Within r2SCAN meta-GGA, ZnIn2SiN4 [I-4] is found to have a calculated bandgap energy of 1.21 eV. MnRuF5 [#2] was studied in r²SCAN+U, where its calculated bandgap energy equals 0.83 eV.